DFT results

Crystal & Symmetry & Functional & Result & lab value \\
\hline
Ba$_{4}$Ga$_{4}$SnSe$_{12}$ & P$\bar{4}$2$_{1}$c & BLYP & ΔH$_{f}$ -1.21 eV per atom & - \\
zinc-blende cadmium(II) selenide & - & PBEsol & a 6.082 Å & a = 6.081 Å (cubic) \\